* Zn on Al's site near the interface of amorphous Al2O3 on amorphous InGa3Zn2O8, 0.2 Å into the amorphous InGa3Zn2O8 from interface 1, at a site bonded to 5 O: HSE (remark: one site in one model; involves a charge at which the stack's own anions bond to each other; this method missed its lab check) Et − Ev (+1/-1), a-InGa₃Zn₂O₈ 1.04 eV, EC − Et (+1/-1, a-InGa₃Zn₂O₈) 1.82 eV, Et − Ev (+1/-1), a-Al₂O₃ 0.78 eV, EC − Et (+1/-1, a-Al₂O₃) 4.66 eV
* O-deficient site (V_O) with added N close to the a-HfO₂/a-InGa₃Zn₂O₈ interface, 1.4 Å into the amorphous InGa3Zn2O8 from interface 1: r²SCAN (remark: one site in one model; one charge is only metastable; the glass itself may hold the carrier; includes a wider rearrangement of the stack; the same calculation in HSE06 missed its lab check) Et − Ev (+1/0), a-InGa₃Zn₂O₈ 2.34 eV, Et − Ev (+1/-1), a-InGa₃Zn₂O₈ 1.76 eV